Simulation summary

LDA predicts that Na2InSbIBr5 in P1 has an E_mix (ref. Na2InSbI6 and Na2InSbBr6, both R3) of 1.990 meV/atom.